[scalar-relativistic r2SCAN] free pair of neutral barium and hafnium atoms, lowest electronic state found: highest occupied orbital energy (1.5 Å apart) = -3.70 eV, highest occupied orbital energy (1.6 Å apart) = -3.25 eV, highest occupied orbital energy (1.8 Å apart) = -2.67 eV, highest occupied orbital energy (2 Å apart) = -2.77 eV, highest occupied orbital energy (2.2 Å apart) = -3.03 eV, highest occupied orbital energy (2.4 Å apart) = -2.81 eV
[HSE06-D3(BJ)//r2SCAN+rVV10 with a ωB97M-V cluster correction] F-terminated Si(100)-(2×1) (one F per dimer atom), etch step (*Si)2(*SiF)Si• + CH3Cl(g) → (*Si)2(*SiF)SiCl + CH3(g) (the dangling bond taking Cl from CH3Cl), 1.18 nm² cell (remark: r2SCAN+rVV10 missed its lab check on barriers; semilocal DFT tends to lower or remove radicals' barriers): activation barrier (from the adsorbed state) = 0.59 eV, transition-state energy (relative to the separated reactants) = 0.23 eV, reverse barrier (from the adsorbed products) = 0.81 eV, overall barrier (largest rise from any state to a later one, desorption included) = 0.59 eV
[rev-vdW-DF2] solid Ga2(C8H14BO)2(Me)4 (C8H14BO has SMILES [O-]B1C2CCCC1CCC2), molecular crystal, space group Ibam, 2 formula units per primitive cell: mean Ga-O bond length = 1.995 Å, mean Ga-C bond length = 1.962 Å, shortest intermolecular H-H contact = 2.21 Å, shortest intermolecular C-H contact = 2.90 Å, shortest intermolecular C-C contact = 3.88 Å
[harmonic transition-state theory on r2SCAN+rVV10//rev-vdW-DF2] Mo(110) surface reaction step Al(CH3)2(s) + MoOF4(s) → Al(CH3)2F(s) + MoOF3(s), with (s) denoting an adsorbed surface species (remark: the same calculation in rev-vdW-DF2 missed its lab check on barriers; a pose with a barely broken bond is lower; only an estimate, as no saddle converged): log10 of the backward rate constant in s⁻¹ (300 °C, per site at unit coverages) = 4.1
[rev-vdW-DF2] Ru(EtCp)2 adsorbed on Ru(10-15) (remark: this method missed its lab check): adsorption energy (negative if bound) = -3.07 eV, formation energy (against Ru(s), CH4(g) and H2(g)) = 11.05 eV
[LAK on r2SCAN geometries] amorphous oxide of In and Ga in the atomic ratio 1:5, Ga atom (neighbours O at 1.86, 1.86, 1.89 and 1.89 Å; H at 2.07 Å; nearest metal In at 2.98 Å; 2.07 Å from the defect) at interstitial H (charge 0; as H on metal; nearest metals Ga at 2.1 Å, Ga at 2.1 Å, Ga at 2.6 Å, Ga at 3.0 Å and Ga at 3.1 Å) (remark: a learned potential made the glass; the isotropic part lacks core polarization; this form is never the stable one in HSE06): isotropic ⁶⁹Ga hyperfine coupling = -134 MHz, principal ⁶⁹Ga hyperfine value (smallest in size) = -124 MHz, principal ⁶⁹Ga hyperfine value (middle in size) = -138 MHz, principal ⁶⁹Ga hyperfine value (largest in size) = -141 MHz
[a collision-limit estimate on PBE0-D3(BJ)] gas-phase reaction ZnMe(NEtMe) → ZnMe + NEtMe (remark: not checked against measurements): log10 of an upper bound on the high-pressure rate constant in s⁻¹ (200 °C) = -12.1, log10 of an upper bound on the high-pressure rate constant in s⁻¹ (300 °C) = -6.8, log10 of an upper bound on the high-pressure rate constant in s⁻¹ (400 °C) = -3.0
[DFT-r2SCAN] monoclinic hafnium dioxide, F_{O}-Si_{Hf} pair, charge +1, on the O site with 3 Hf at 2.04 to 2.14 Å, atom: Si with 5 O at 1.71 to 1.84 Å, part of the defect: Bader charge of Si (ground state) = 3.17 e
[rev-vdW-DF2] surface reaction of acac ligands with adsorbed CH3CH2OH to adsorbed Hacac and CH3CH2O on Ir(111), Hacac: acetylacetone (enol), acac: acetylacetonate (remark: the saddle is only one stage's, and another may be higher; DFT didn't follow the whole path): O-H distance in the transition state (breaking bond) = 1.17 Å, O-H distance in the transition state (forming bond) = 1.23 Å, magnitude of the transition state's imaginary frequency (rigid slab) = 409 cm-1, net Bader charge on the adsorbate in the transition state = -0.63 e, zero-point correction to the forward barrier = -0.09 eV
[a collision-limit estimate on r2SCAN-D4//PBE0-D3(BJ) with Lindemann falloff] gas-phase reaction SiF4 → SiF3 + F (remark: not checked against measurements): log10 of an upper bound on the rate constant in s⁻¹ (300 °C, in 100 Pa of N2) = -43.1
[r2SCAN-D4//PBE0-D3(BJ)] gas-phase reaction SiMe(OMe)3 + NH3 → Si(NH2)(OMe)3 + CH4 (remark: not checked against measurements; the barrier from the reactants' complex may be much higher): activation enthalpy at 298 K (one step, from separated reactants) = 191.1 kJ/mol
[transition-state theory on r2SCAN+rVV10] clean (111) facet of Cu, reaction Ru(dmbd)(CO)3 → Ru(dmbd)(CO)2* + CO* (Ru(dmbd)(CO)3 = tricarbonyl(2,3-dimethylbutadiene)ruthenium) at a full inhibitor layer of acetic acid (bound by AcOH → C2H3O2* + ½ H2; 6.7 per nm²), less one molecule per cell,, 1.48 nm² cell, gas at 10 Pa (remark: not checked against measurements; a higher saddle may lie on the way; a product has no bond to the surface, and might desorb; a surface atom is drawn up, over an unknown barrier; an unconfirmed saddle; the product can fall back, so it assumes a further step that takes 1 s; with estimated vibrations): log10 of the net rate per site in s⁻¹, ignoring competing reactions (150 °C) = -27.4, log10 of the net rate per site in s⁻¹, ignoring competing reactions (250 °C) = -23.0, log10 of the net rate per site in s⁻¹, ignoring competing reactions (350 °C) = -21.5
[r2SCAN-D4/SMD//B3LYP-D4] aqueous cleavage of the Ge-O bond of Ge(OH)2F-OSiH3 (a cluster model of SiGe's oxide) by H2O2 (keeping its O-O bond), 3 further explicit waters, etchant at 1 mol/L, associative path (remark: this method missed its lab check; the change with temperature is unreliable): log10 of the Eyring rate per bond in s⁻¹ (80 °C, 1 mol/L of etchant) = 5.1
[DFT-HSE06] Y- and Nb-codoped o-ZrO2 (Pca2₁), Y at 3.12% and Nb at 3.12% of the cation sublattice, stress-free, one quasi-random Zr30YNbO64 cell (remark: not checked against measurements): theoretical band gap (counting any defect levels) = 4.78 eV
[DFT-PBEsol] cobalt monoaluminide in Pm-3m, self-supporting film (orientation (110), thickness 3.99 nm), 20 atomic layers: density of states at the Fermi level = 0.363 states/(eV atom)
[rev-vdW-DF2] the reaction SiCl3CH3* → CH3* + SiCl3* on Si-terminated C54-TiSi2(111) (remark: not checked against measurements): reaction energy (each species adsorbed separately) = -0.20 eV